Simulation summary

With r²SCAN on r²SCAN+rVV10 geometries, we obtain for a Cl atom (bonded to Hf; one of 3 alike) of intact adsorbed HfCl4 on HfO2 (amorphous, 6.7 surface F per nm²) (θ = 0.84 nm⁻²) (remark: one small patch, and a learned potential made the glass; the surface is metastable, as it has a lower form; a bond of the surface opens) a Bader charge of Cl (ground state) of -0.59 e, a Bader charge of Cl (with the core hole, counting its charge) of 0.12 e, an adsorbate's gain of Bader electrons with the core hole (which overstates the charge transfer) of 0.13 and a range of the initial-state Cl 2p3/2 shifts over the like atoms (highest less lowest) of 0.20 eV.

With r²SCAN on r²SCAN+rVV10 geometries, we obtain for a Cl atom (bonded to Si of the surface) of reacted SiCl4 (split into Cl3Si (on Ge) and Cl (on Si)) on (100)-oriented Si0.5Ge0.5 with a bare surface (tilted dimers, p(2×2) superstructure) (θ = 0.82 nm⁻²) (remark: one random arrangement of the alloy; other products may be lower) a Bader charge of Cl (ground state) of -0.76 e, a Bader charge of Cl (with the core hole, counting its charge) of -0.03 e and an adsorbate's gain of Bader electrons with the core hole (which overstates the charge transfer) of 0.19.